A (010) surface slab of Hf₅ScC₆ (about 10 Å thick ({110} on the underlying cubic axes), with Zr for the outermost Hf) was studied in DFT-HSE06, where its theoretical band gap equals 0.00 eV.

The (001) surface of cesium tetrahydroborate in F4̄3m, #216 (14.4 Å film) was studied in DFT (LDA), where its ionization energy equals 6.53 eV.